Q: What does HSE06 give for LiHSe (Cc, No. 9) (uniaxially strained by +0.8% along [001])?
A: The lattice parameter a is 5.856 Å, the b lattice parameter is 5.857 Å, the c-axis lattice parameter is 6.447 Å, the density is 2.615 g/cm^3, the ⟨dNN⟩ is 1.850 Å and the smallest first-neighbour distance of hydrogen is 1.468 Å.